ωB97M-V/SMD//B3LYP-D4 gives aqueous-phase scission of the germanium–oxygen bond in GeH2(SiH3)-OH (a molecular model for SiGe) by HF (3 additional explicit water molecules, 1 M etchant, associative mechanism) (remark: this method missed its lab check) a zero-point part of the Gibbs energy barrier at 25 °C of 1.2 kJ/mol.